orthorhombic Co5Ge2PdSi (space group No. 38) (under 3 GPa pressure) was studied in TPSS, where its near-Fermi-level density of states (DOS, window half-width ≈ 0.2 eV) equals 0.676 states/eV per atom, its degree of spin polarisation around E_F equals -39.08 % and its largest local spin magnetic moment μ_spin equals 1.013 μB.
Within WC, monoclinic CoHfNi2Si4 (space group No. 6) (+1% uniaxial strain parallel to [100]) is found to have a near-Fermi-level density of states (DOS, window half-width ≈ 0.2 eV) of 0.436 states/eV per atom.
Within DFT-LDA, tetragonal C2HfNb (space group No. 123) (under biaxial strain of +4.5% in the (001) plane) is found to have a near-Fermi-level density of states (DOS, window half-width ≈ 0.2 eV) of 0.308 states/eV per atom and an average electron speed at the Fermi level of 6.926 10⁵ m/s.
Li5ZrNAs2 (space group P4/mmm) was studied in DFT-LDA, where its near-Fermi-level density of states (DOS, window half-width ≈ 0.2 eV) equals 0.097 states/eV per atom.